Calculated properties

Hf7ZrC4S2O2 (space group Pm) by SevenNet-l3i5 (machine-learned potential) => bulk modulus 187 GPa
calcium palladium antimonide CaPd<sub>2</sub>Sb (space group Pnma, No. 62), Zr substituting for Ca, 1-in-8 replacement by DFT-HSE06 => ΔE<sub>sub</sub> 0.86 eV
Ba<sub>2</sub>YB<sub>2</sub>O<sub>6</sub>Cl (space group P2<sub>1</sub>/m, No. 11), La substituting for Y, 1-in-4 replacement by DFT-HSE06 => calculated largest spacing between adjacent energy levels near the Fermi level 5.745 eV, calculated energy separation between the highest filled and lowest empty states 5.745 eV
MoCoGa intermetallic (space group I4mm, No. 107), (1 0 0) slab, slab thickness = 11.0 Å by r2SCAN+rVV10 (remark: doubtful: it includes the strain energy of another functional's geometry) => specific surface energy 2.84 J m⁻²
MnPd<sub>2</sub>Ga intermetallic (space group P4/mmm, No. 123) by DFT-HSE06 => electronic density of states near the Fermi level (within about 0.4 eV) 0.301 states/eV per atom, spin polarisation in the vicinity of the Fermi level -12.25 %, largest atomic spin magnetic moment 4.394 μB
SiBiTe<sub>3</sub>, sheet by sX-LDA => ionization energy 5.84 eV
PbGeI<sub>4</sub> (space group C2/m, No. 12), sheet, layer count 1 by HISS+SOC => electron affinity 4.04 eV
AuCuInSn3 (space group P3m1), neutral Cu vacancy (next to 2 In and 6 Sn), 36-atom cell, from the pure elements by PET-OMAD-S (machine-learned potential) => defect formation enthalpy ΔH<sub>f</sub> 0.11 eV
RhPt intermetallic (space group R-3m, No. 166), (10-11) slab, slab thickness = 4.7 Å by r2SCAN+SOC => electronic density of states near the Fermi level (within about 0.2 eV) 1.691 states/eV per atom
TlTaF6 (space group Fm-3m), Zr substituting for Ta, 1 in 4 by DFT-HSE06 (remark: doubtful: the run may have ended in a false, metastable or unconverged electronic or spin state) => calculated largest spacing between adjacent energy levels near the Fermi level 4.297 eV, calculated energy separation between the highest filled and lowest empty states 0.000 eV, total spin moment m<sub>s</sub> of the cell 0.307 μB, largest atomic spin magnetic moment 0.248 μB
In<sub>3</sub>AlNP<sub>3</sub> (space group Cm, No. 8) by DFT (LDA) => calculated energy separation between the highest filled and lowest empty states 0.015 eV
TiAl<sub>2</sub> intermetallic (space group Pmmn, No. 59), (0 0 1) slab, slab thickness = 8.4 Å by HSEsol => calculated energy band gap 0.00 eV
Hf<sub>4</sub>Bi<sub>2</sub>SbP (space group P-3m1, No. 164), As substituting for Sb, 1-in-4 replacement by DFT-PBEsol (remark: doubtful) => ΔE<sub>sub</sub> -1.59 eV
Mg<sub>3</sub>La<sub>4</sub>Sc intermetallic (space group P4/mmm, No. 123), (1 1 0) slab, slab thickness = 13.7 Å by DFT-r2SCAN => electronic density of states near the Fermi level (within about 0.2 eV) 1.255 states/eV per atom
Sr3Bi2 (space group R-3c) by DFT-HSE06 => calculated largest spacing between adjacent energy levels near the Fermi level 1.002 eV, calculated energy separation between the highest filled and lowest empty states 1.002 eV
HfTaNbWC4 (space group Cm) by DFT-HSE06 => cell volume per atom 11.1 A^3/atom
RhCo intermetallic (space group I4<sub>1</sub>/amd, No. 141), (1 0 1) slab, slab thickness = 13.0 Å by HSE12s (remark: doubtful) => work function 4.23 eV
Cs<sub>2</sub>NaNbOF<sub>5</sub> (space group I4mm, No. 107) by PBEsol+DMFT => maximum long-time d-shell magnetic moment in the paramagnetic phase 0.978 μB, max. d-shell μ<sub>inst</sub> 1.470 μB
yttrium indium phosphide Y<sub>2</sub>InP (space group R-3m, No. 166) by SevenNet-0 (machine-learned potential) (remark: without LO-TO splitting) => ω<sub>max</sub>(Γ) 282 cm-1
rock-salt ZnO (space group Fm-3m), (110) surface, 6.0 Å film by HSE03 => calculated smallest direct gap 1.302 eV [lab value: bulk ZnO (wurtzite, P63mc): band gap = 3.2 eV]
NbMoGe4 (space group C2/m) by DFT-r2SCAN => cell volume per atom 15.6 A^3/atom
indium gallium phosphide In<sub>5</sub>GaP<sub>6</sub> (space group Cm, No. 8), neutral P vacancy (site 4 of 6), 36-atom host supercell by DFT-HSE06 => calculated largest spacing between adjacent energy levels near the Fermi level 1.107 eV, calculated energy separation between the highest filled and lowest empty states 0.000 eV
Bi2Te3-type In<sub>2</sub>Te<sub>3</sub>, Au substituting for In, x_Au = 25% by rev-vdW-DF2 => electronic density of states near the Fermi level (within about 0.4 eV) 0.412 states/eV per atom
(0 1 0)-oriented CsHSe surface (space group P2<sub>1</sub>/m, No. 11), slab thickness = 11.1 Å by DFT-PBEsol => specific surface energy 0.14 J m⁻²